First-principles data

Crystal	Theory	Remark	Valence offset (film less substrate) [eV]	Conduction offset (film less substrate) [eV]
AlSb (110) (F-43m)/LiB3O5 (100) (Pna21) interface	r2SCAN+rVV10 with HSE06 band edges	-	5.25	-1.61
InGaP2 (100) (P-4m2) [zincblende (110)]/SrTiO3 (100) (Pm-3m) interface, fit 4	r2SCAN+rVV10 with HSE06 band edges	-	2.11	0.560
Si2CN4 (100) (Aea2)/GeTe (11-20) (R3m) interface, fit 2	r2SCAN+rVV10 with HSE06 band edges	-	-2.14	2.92
Hg2GeSe4 (001) (I-4)/BaTiO3 (100) (Amm2) interface	r2SCAN+rVV10 with HSE06 band edges	-	1.37	-1.03
GaAs (100) (F-43m)/Ba4Sb2O (001) (I4/mmm) interface	r2SCAN+rVV10 with HSE06 band edges	-	-0.197	0.153
BaGeF6 (10-10) (R-3m)/ZrO2 (001) (P42/nmc) interface	r2SCAN+rVV10 with HSE06 band edges	-	-2.41	0.448
CdSe (11-20) (P63mc)/TaON (100) (P21/c) interface	r2SCAN+rVV10 with HSE06 band edges	-	1.29	-0.331
LiBr (110) (Fm-3m)/HfO2 (10-1) (P21/c) interface, fit 2	r2SCAN+rVV10 with HSE06 band edges	-	0.982	1.45
Pmc21 ScAlN2(110) [wurtzite (10-10)] on P42/mnm SnO2(110), fit 2	r2SCAN+rVV10 with HSE06 band edges	-	2.04	3.40
AgCoO2 (0001) (P63/mmc)/BN (111)B (F-43m) interface	r2SCAN+rVV10 with HSE06 band edges	-	1.10	-1.90
SmSF (001) (P4/nmm)/WO3 (001) (P4/nmm) interface	r2SCAN+rVV10 with HSE06 band edges	4f levels left out	2.06	2.43
AgGaSe2 (101) (I-42d)/PbTe (110) (Fm-3m) interface	r2SCAN+rVV10 with HSE06 band edges	-	-0.494	0.509
GeO2 (110) (P42/mnm)/InP (110) (F-43m) interface	r2SCAN+rVV10 with HSE06 band edges	-	-1.98	0.389
F-43m InP(100) on Pm-3m SrTiO3(100)	r2SCAN+rVV10 with HSE06 band edges	-	2.63	0.675
R3m KBrO3(11-20) on P-3m1 CaMg2As2(10-11), fit 2	r2SCAN+rVV10 with HSE06 band edges	-	-4.14	-1.19
Fe2O3 (01-12) (R-3c)/HfO2 (110) (Fm-3m) interface	r2SCAN+rVV10 with HSE06 band edges	-	0.557	-1.43